DFT results

TASK on r²SCAN geometries run on crystalline Si3Ge (P-4m2) with 7.5×10²⁰ cm⁻³ of Mn impurities at 2.08% Si-site occupancy, ordered-alloy crystal, periodically repeated neutral dopant, C2v site next to 2 Si and 2 Ge, fixed undoped r2SCAN cell, no spin–orbit coupling (remark: not checked against measurements; another form is close in energy, and other methods may prefer it; its carriers are neither clearly free nor bound) finished: shift of the conduction band edge on doping (aligned at the host's cores) = 0.075 eV, spectral weight kept by the conduction band edge = 92 %, share of the conduction band edge on Mn = 1.6 %, spin splitting of the conduction band edge (minority minus majority) = -0.010 eV
TASK on r²SCAN+rVV10 geometries run on 2H-MoS2 (space group P63/mmc) with Ru replacing 4.17% of the Mo atoms (7.7×10²⁰ cm⁻³), bulk vdW solid, neutral dopant array, undoped-host lattice parameters from r2SCAN+rVV10, site point group mm2, SOC off (remark: not checked against measurements; another form is close in energy, and other methods may prefer it) finished: shift of the conduction band edge on doping (aligned at the host's cores) = 0.029 eV, spectral weight kept by the conduction band edge = 75 %, share of the conduction band edge on Ru = 1.0 %
LAK on r²SCAN geometries run on SiGe:Cd (F-43m, N_Cd = 3.7×10²⁰ cm⁻³, 1.56% of Ge sites), ordered alloy supercell, periodic charge-neutral doping, pristine r2SCAN lattice constants, SOC not included (remark: not checked against measurements; its carriers are neither clearly free nor bound) finished: shift of the conduction band edge on doping (aligned at the host's cores) = 0.037 eV, spectral weight kept by the conduction band edge = 98 %, share of the conduction band edge on Cd = 0.4 %, spin splitting of the conduction band edge (minority minus majority) = 0.006 eV
r²SCAN run on c-BN:Ge (F-43m) with Ge_N on 6.25% of N sites, 5.3×10²¹ cm⁻³, periodic impurity array (q = 0), undoped r2SCAN latt. params., site sym. -43m, w/o SOC (remark: not checked against measurements; another form is close in energy, and other methods may prefer it; its carriers are neither clearly free nor bound) finished: shift of the conduction band edge on doping (aligned at the host's cores) = 0.098 eV, spectral weight kept by the conduction band edge = 93 %, share of the conduction band edge on Ge = 7.8 %, spin splitting of the conduction band edge (minority minus majority) = 0.060 eV
r²SCAN run on heavily Al-doped diamond (Fd-3m, doping concentration 1.4 × 10²¹ cm⁻³, 0.781% of C lattice sites), neutral dopants arranged periodically, fixed undoped r2SCAN cell, without spin-orbit interaction (remark: not checked against measurements; its carriers are neither clearly free nor bound) finished: shift of the conduction band edge on doping (aligned at the host's cores) = 0.041 eV, spectral weight kept by the conduction band edge = 97 %, share of the conduction band edge on Al = 1.3 %, spin splitting of the conduction band edge (minority minus majority) = 0.009 eV
HSE06 on r²SCAN geometries run on InGaZnO4 (R3m) with B on 11.1% of the Ga sites (1.4×10²¹ cm⁻³), crystal with Ga and Zn in separate layers, periodic array of neutral dopants, at the undoped r2SCAN lattice, site symmetry m, no spin-orbit coupling (remark: not checked against measurements; another form is close in energy, and other methods may prefer it) finished: shift of the conduction band edge on doping (aligned at the host's cores) = -0.034 eV, spectral weight kept by the conduction band edge = 93 %, share of the conduction band edge on B = 1.0 %